Q: What does PBEsol give for the (110) surface of Hf4ZrC5 (C2/m) (12.3 Å film)?
A: The calculated band gap is 0.0 eV.

Task: estimate the r²SCAN+D3(BJ) result for an orthorhombic AlNbO4(010) slab (Pbcn) (5.6 Å slab).
Answer: calculated band gap 4.3 eV